crystal, case, method, remark, result
otherwise H-terminated Si(001)-(2×1), "reaction SiCl3* + H* → SiCl2* + HCl(g) (elimination from an adsorbed fragment; the group's Cl leaves with the other site's H, and its Si atom bonds to that site) at the two atoms of one dimer (Si-SiCl3 and Si-H), 2.36 nm² cell", r²SCAN+rVV10, -, Cl-H distance at the transition state (a bond that the reaction forms) 1.76 Å; Si-Si distance at the transition state (a bond that the reaction forms) 2.50 Å; Si-Cl distance at the transition state (a bond that the reaction breaks) 2.74 Å; Si-H distance at the transition state (a bond that the reaction breaks) 1.76 Å; lower bound on the transition state's imaginary frequency 486 cm-1
amorphous Ga2O3, "O atom (bonded to 3 Ga; 3.86 Å from the defect) at interstitial H (charge +1; as a hydroxyl; nearest metals Ga at 2.4 Å, Ga at 2.5 Å, Ga at 2.6 Å, Ga at 2.7 Å and Ga at 3.2 Å)", DFT (r2SCAN), "not checked against measurements; a learned potential made the glass; without the cell's charged background, about 0.2 eV higher per unit of positive charge; with the core hole its sign may differ", initial-state O 1s binding-energy shift (relative to its element's mean in the defect-free film) -0.53 eV; initial-state O 1s binding-energy shift (relative to the same atom without the defect) 0.10 eV
the gas-phase dissociation InMe2(StBu)⁺ → InMe2 + StBu⁺ (rearranged), -, ωB97M-V//ωB97X-D3(BJ), not checked against measurements, dissociation energy at 0 K 1.68 eV
amorphous oxide with a metal composition of In:Ga:Zn = 2:3:1, "In atom (neighbours O at 2.08, 2.16, 2.21, 2.21, 2.22 and 2.22 Å; nearest metal In at 3.28 Å; 2.65 Å from the defect) at interstitial H (charge +1; as a hydroxyl; nearest metals Ga at 2.4 Å, In at 2.6 Å, In at 2.9 Å, Zn at 3.0 Å and Ga at 3.1 Å)", HSE06 ΔSCF on r²SCAN geometries, "not checked against measurements; a learned potential made the glass; includes a lasting rearrangement of the glass; without the cell's charged background, about 0.2 eV higher per unit of positive charge", core-level In 3d binding-energy shift (relative to its element's mean in the defect-free film) -0.20 eV